Computed values

titanium monosilicide (TiSi) (space group Cmmm), (010) surface, 10.3 Å thick film by PBE => density of states within about 0.2 eV of the Fermi energy 0.726 states/eV per atom